Calculated properties

We ran SevenNet-0 (machine-learned potential) on Sc₁₀CoNi [P1̄, #2] and found that its Hill-averaged shear modulus G_H is 13.59 GPa, its Hill Young's modulus E_H is 37.95 GPa, its largest normal-mode wavenumber at the simulation cell's Brillouin-zone center is 188.5 cm^-1, its ΔE_mix vs. C2/m Sc₅Co and C2/m Sc₅Ni is 1.081 meV atom⁻¹, its isotropic Poisson ratio (VRH) is 0.396 and its longitudinal acoustic velocity (polycrystalline average) is 4.667 km/s.

When NaMg₂AlSeS₃ [Cm, #8] is calculated with DFT-r2SCAN, the Hill-averaged shear modulus G_H is 15.88 GPa, the Hill Young's modulus E_H is 42.93 GPa, the isotropic Poisson ratio (VRH) is 0.352, the longitudinal acoustic velocity (polycrystalline average) is 5.368 km/s, the aggregate shear-wave velocity V_S is 2.566 km/s and the elastic Debye temperature θ_D is 299.7 K.